First-principles data

Within r2SCAN, Y4AlZn5 (#38) is found to have a Zn–neighbour distance averaged over the 2 closest atoms of 2.582 Å. Y4Al3Zn3 (Amm2) was studied in r2SCAN, where its Zn–neighbour distance averaged over the 2 closest atoms equals 2.598 Å. K4ZnCdPbSn (#8) was studied in PBEsol, where its Zn–neighbour distance averaged over the 2 closest atoms equals 2.643 Å and its Cd–neighbour distance averaged over the 2 closest atoms equals 2.793 Å.